| formula | case | functional | remark | zero-point correction to the activation energy of permeation (from triplet O2 gas) [eV] |
|---|---|---|---|---|
| an extra O atom in amorphous Ru50Zr50 | mean over cells | DFT (r2SCAN) | not checked against measurements; a learned potential made the glass | 0.01 |